Simulation summary

crystal  system  theory  remark  result
Ru at the Σ17 (530)/[001] STGB of body-centered cubic Mo  one impurity atom per 0.87 nm²  RPBE  only its sign in r2SCAN was checked against measurements  ΔW_sep per solute atom (Rice-Wang), solute at the most stable site of either fracture surface, negative for embrittlement 0.07 eV
amorphous In-Ga-Zn oxide (In:Ga:Zn = 2:1:2)  O atom (bonded to 1 In, 1 Ga and 1 Zn; 1.73 Å from the defect) at an O vacancy holding two H (charge +2; as one H on metal and a hydroxyl; the missing O was bonded to 3 In and 1 Ga; nearest metals Ga at 1.8 Å, In at 2.3 Å, In at 2.5 Å, In at 2.5 Å and Ga at 3.6 Å)  r2SCAN meta-GGA  not checked against measurements; a learned potential made the glass; without the cell's charged background, about 0.2 eV higher per unit of positive charge; with the core hole its sign may differ  O 1s binding energy shift in the initial-state approximation, relative to the O mean in the pristine film 0.07 eV; initial-state ΔBE(O 1s) vs. the same atom without the defect 0.59 eV